Simulation summary

* Y2P2TeSe (space group P-1): PBEsol mean nearest-neighbour (NN) distance of tellurium for a coordination number of 5 3.013 Å